First-principles data

When the (111) surface plane of Co6BSn2 [Fm-3m, no. 225] (4.3 Å thick film) is calculated with r2SCAN+rVV10, the net magnetic moment μ is 1.07 μ_B/atom.
We ran HSE06 hybrid DFT on Cs4RuO4 [I4/m] (remark: not the ground state) and found that its net magnetic moment μ is 0.22 μ_B/atom.
We ran r2SCAN meta-GGA on Mn5Fe [Cmmm, no. 65] (remark: doubtful) and found that its net magnetic moment μ is 1.05 μ_B/atom.
We ran DFT (PBEsol) on the (110) surface plane of Co2PtPd [P4/mmm, no. 123] (3.7 Å thick film) and found that its net magnetic moment μ is 1.22 μ_B/atom.
We ran rVV10 on the (111) surface plane of neptunium dihydride [Fm-3m, no. 225] (11.8 Å thick film) (remark: not the ground state) and found that its net magnetic moment μ is 1.33 μ_B/atom.
When the (100) surface plane of GdNi4As2 [P42/mnm, no. 136] (10.8 Å thick film) is calculated with DFT (PBEsol), the net magnetic moment μ is 1.04 μ_B/atom.
We ran DFT-LDA on the (100) surface of Fe2PdNi [I4/mmm] (9.0 Å film) and found that its net magnetic moment μ is 1.64 μ_B/atom.
When MnPt2Zn8 [Immm] is calculated with SOGGA (remark: not the ground state), the net magnetic moment μ is 0.28 μ_B/atom.